Task: estimate the r²SCAN molecular dynamics result for the recoil ejection of Al from the surface of initially clean Al(100) with 0.8 F atoms added per nm² (kick along the outward normal to the Al atom, which has 8 Al-Al and 1 Al-F bonds to the surface and lies 1.16 Å below the highest atom, 1.27 nm² cell at 0 K, one trajectory after a recoil of 4.996 eV).
Answer: instantaneous Ek of Al in the surface-normal direction at 9 fs 4.30 eV, instantaneous Ek of Al in the surface-normal direction at 19.08 fs 3.37 eV, instantaneous Ek of Al in the surface-normal direction at 29.83 fs 2.95 eV, instantaneous Ek of Al in the surface-normal direction at 41.45 fs 2.55 eV, instantaneous Ek of Al in the surface-normal direction at 51.93 fs 2.16 eV and instantaneous Ek of Al in the surface-normal direction at 65.77 fs 1.66 eV

Task: estimate the HSE06-D3(BJ)//r²SCAN+rVV10 result for a neutral Sc atom on Al's site in clean AlN(0001) 2x2, Al adatom model (1.00 nm² cell) (remark: r2SCAN+rVV10 missed its lab check; includes a rearrangement of the surface).
Answer: layer-5-to-adatom-position segregation energy, negative if favored 0.76 eV